| crystal | case | theory | remark | enthalpy change of the reaction at 298 K [eV] |
|---|---|---|---|---|
| reaction Ru(EtCp)(dmpd)(g) + 4 CH3CH(CH3)OH(g) → Ru(s) + 4 CH3C(CH3)O(g) + 7 C2H4(g) | dmpd: 2,4-dimethylpentadienyl | ωB97M-V with measured sublimation enthalpies | this method missed its lab check | 4.52 |